r²SCAN run on Ca3Zn2Si4 [C2/m] finished: volume = 20.9 Å^3/atom
r²SCAN run on SrMg2Ag2Sn2 [R-3m] finished: volume = 24.3 Å^3/atom